First-principles data

formula, system, theory, remark, electron affinity [eV]
ordered In0.5Ga0.5Te, nanosheet, r²SCAN+D3(BJ), doubtful, 3.95